{"formula": "CsK2AsO4", "sg": "I-42m", "case": "+1% uniaxial strain along [110], other dimensions held", "xc": "MACE-MPA-0 (machine-learned potential)", "E(ε) − E(0) [meV/atom]": 0.294, "σ (uniaxial, tension positive) [GPa]": 0.439}
{"formula": "BaCuPS4", "sg": "I-4, no. 82", "case": "biaxially strained by +1.5% in the (001) plane", "xc": "PET-OMAD-S (machine-learned potential)", "E(ε) − E(0) [meV/atom]": 1.643, "mean in-plane stress (negative in compression) [GPa]": 0.746}
{"formula": "AuAgPd2In2", "sg": "P3m1, no. 156", "case": "biaxially strained by +3% in the (0001) plane, cell otherwise fixed", "xc": "r²SCAN", "remark": "doubtful", "E(ε) − E(0) [meV/atom]": 27.79}
{"formula": "rhombohedral KNbO3", "case": "biaxially strained by -1.5% in the (11-20) plane", "xc": "WC", "E(ε) − E(0) [meV/atom]": 5.132, "mean in-plane stress (negative in compression) [GPa]": -4.770}
{"formula": "pyrochlore Y2Zr2O7", "case": "+1.2% uniaxial strain parallel to [001]", "xc": "SevenNet-l3i5 (machine-learned potential)", "E(ε) − E(0) [meV/atom]": 1.497, "σ (uniaxial, tension positive) [GPa]": 2.969}
{"formula": "La2Zr2O7", "sg": "C2/m, no. 12", "case": "biaxially strained by +1.5% in the (001) plane", "xc": "SevenNet-l3i5 (machine-learned potential)", "E(ε) − E(0) [meV/atom]": 3.602, "mean in-plane stress (negative in compression) [GPa]": 2.049}
{"formula": "InVO4", "sg": "Cmcm, no. 63", "case": "biaxially strained by +2% in the (001) plane", "xc": "GGA-PBEsol", "E(ε) − E(0) [meV/atom]": 5.820, "mean in-plane stress (negative in compression) [GPa]": 3.421}
{"formula": "FePd4Ni4", "sg": "I4/mmm, no. 139", "case": "biaxially strained by +3% in the (110) plane", "xc": "PET-OMat-S (machine-learned potential)", "E(ε) − E(0) [meV/atom]": 11.55, "mean in-plane stress (negative in compression) [GPa]": 4.382}
{"formula": "Cu3CS4", "sg": "I-42m, no. 121", "case": "uniaxial [001] strain of +1%, laterally clamped", "xc": "GGA-PBEsol", "E(ε) − E(0) [meV/atom]": 0.720, "σ (uniaxial, tension positive) [GPa]": 1.445}
{"formula": "ZnO", "sg": "R3m", "case": "-2% biaxial strain in the (10-10) plane", "xc": "Tersoff (force field)", "E(ε) − E(0) [meV/atom]": 4.921, "mean in-plane stress (negative in compression) [GPa]": -3.002}
{"formula": "Ag3Sn", "sg": "P63/mmc, no. 194", "case": "biaxially strained by -0.8% in the (10-10) plane", "xc": "PET-OMat-S (machine-learned potential)", "E(ε) − E(0) [meV/atom]": 0.655, "mean in-plane stress (negative in compression) [GPa]": -0.670}
{"formula": "Ca8Co", "sg": "Fm-3m, no. 225", "case": "+0.75% uniaxial strain parallel to [110]", "xc": "GGA-PBEsol", "E(ε) − E(0) [meV/atom]": 0.207, "σ (uniaxial, tension positive) [GPa]": 0.224}
{"formula": "Lu2AlNbO7", "sg": "Cm, no. 8", "case": "biaxially strained by +0.8% in the (001) plane", "xc": "GGA-PBEsol", "E(ε) − E(0) [meV/atom]": 0.980, "mean in-plane stress (negative in compression) [GPa]": 1.569}
{"formula": "CdHg2ZnTe4", "sg": "I-4", "case": "+0.8% biaxial strain in the (001) plane", "xc": "SevenNet-l3i5 (machine-learned potential)", "E(ε) − E(0) [meV/atom]": 0.480, "mean in-plane stress (negative in compression) [GPa]": 0.276}
{"formula": "Zr2MoGe2", "sg": "P4/mbm, no. 127", "case": "biaxially strained by +3% in the (100) plane", "xc": "r²SCAN", "E(ε) − E(0) [meV/atom]": 20.84, "mean in-plane stress (negative in compression) [GPa]": 6.643}
{"formula": "SnGeSSe3", "sg": "P21/m, no. 11", "case": "biaxially strained by +3% in the (100) plane", "xc": "MACE-MPA-0+D3(BJ) (machine-learned potential)", "E(ε) − E(0) [meV/atom]": 15.18, "mean in-plane stress (negative in compression) [GPa]": 3.265}
{"formula": "PtNi2Ge4", "sg": "R-3m", "case": "+1.2% biaxial strain in the (0001) plane", "xc": "PET-OMat-S (machine-learned potential)", "E(ε) − E(0) [meV/atom]": 3.434, "mean in-plane stress (negative in compression) [GPa]": 2.804}
{"formula": "Ga4Al4Se7S", "sg": "P3m1, no. 156", "case": "biaxially strained by +4.5% in the (0001) plane", "xc": "r2SCAN+D3(BJ)", "E(ε) − E(0) [meV/atom]": 34.99, "mean in-plane stress (negative in compression) [GPa]": 4.771}
{"formula": "AgCuHgGeS4", "sg": "I-4, no. 82", "case": "uniaxial [100] strain of -3%, laterally clamped", "xc": "r²SCAN", "E(ε) − E(0) [meV/atom]": 5.886, "σ (uniaxial, tension positive) [GPa]": -2.795}
{"formula": "CdZn4Se4Te", "sg": "R3m, no. 160", "case": "biaxially strained by +2% in the (0001) plane, cell otherwise fixed", "xc": "Stillinger-Weber (force field)", "E(ε) − E(0) [meV/atom]": 10.49, "mean in-plane stress (negative in compression) [GPa]": 3.223}
{"formula": "tetradymite-type Bi2Te2Se", "sg": "R-3m", "case": "+1.5% uniaxial strain along [1-100]", "xc": "DFT-LDA", "E(ε) − E(0) [meV/atom]": 1.239, "σ (uniaxial, tension positive) [GPa]": 0.860}
{"formula": "Ag7Cu", "sg": "R-3m", "case": "-1% biaxial strain in the (0001) plane", "xc": "GGA-PBEsol", "remark": "doubtful", "E(ε) − E(0) [meV/atom]": 2.203}
{"formula": "delafossite AgAlO2", "sg": "R-3m, no. 166", "case": "-0.8% uniaxial strain parallel to [1-100]", "xc": "GGA-PBEsol", "E(ε) − E(0) [meV/atom]": 0.613, "σ (uniaxial, tension positive) [GPa]": -2.196}
{"formula": "Cd2Hg2ZnSe5", "sg": "I-4m2, no. 119", "case": "+2% uniaxial strain parallel to [001]", "xc": "r²SCAN", "E(ε) − E(0) [meV/atom]": 1.007, "σ (uniaxial, tension positive) [GPa]": 0.588}
{"formula": "Mg6Si2NF", "sg": "Fm-3m, no. 225", "case": "biaxially strained by -0.8% in the (111) plane", "xc": "TPSS", "E(ε) − E(0) [meV/atom]": 0.996, "mean in-plane stress (negative in compression) [GPa]": -1.199}
{"formula": "Cd2Zn3S2Te3", "sg": "R3m", "case": "+1% biaxial strain in the (0001) plane", "xc": "GGA-PBEsol", "E(ε) − E(0) [meV/atom]": 1.359, "mean in-plane stress (negative in compression) [GPa]": 0.924}
{"formula": "C6H3I2NSe3", "sg": "P-1, no. 2", "case": "uniaxial [010] strain of +3%, laterally clamped", "xc": "HSE06+D3", "E(ε) − E(0) [meV/atom]": 0.361, "σ (uniaxial, tension positive) [GPa]": 0.303}
{"formula": "AlAsSSe3", "sg": "P1, no. 1", "case": "+0.8% uniaxial strain parallel to [010]", "xc": "r²SCAN", "E(ε) − E(0) [meV/atom]": 0.095, "σ (uniaxial, tension positive) [GPa]": 0.145}
{"formula": "chalcopyrite AgAlS2", "case": "biaxially strained by -2% in the (100) plane", "xc": "BEEF-vdW", "E(ε) − E(0) [meV/atom]": 3.652, "mean in-plane stress (negative in compression) [GPa]": -1.298}
{"formula": "GaB2As3", "sg": "P63mc, no. 186", "case": "biaxially strained by +1% in the (0001) plane", "xc": "PET-OMat-S (machine-learned potential)", "E(ε) − E(0) [meV/atom]": 2.062, "mean in-plane stress (negative in compression) [GPa]": 1.782}
{"formula": "Y2Ru2O7", "sg": "Fd-3m, no. 227", "case": "biaxially strained by -3% in the (001) plane", "xc": "GGA-PBEsol", "remark": "doubtful", "E(ε) − E(0) [meV/atom]": 23.26, "mean in-plane stress (negative in compression) [GPa]": -10.57}
{"formula": "Au2CdGeS4", "sg": "Pmn21", "case": "+1.6% biaxial strain in the (100) plane", "xc": "GGA-PBEsol", "E(ε) − E(0) [meV/atom]": 1.736, "mean in-plane stress (negative in compression) [GPa]": 0.839}